Compound	Space group	Functional	Remark	Mixing energy relative to Pd2Au3Cu2Si3 and Pd2Au3Sb2Si3 in the P2/m structure [meV per atom]
Pd2Au3CuSbSi3	No. 6	DFT-PBE	doubtful: it includes the strain energy of another functional's geometry	19.80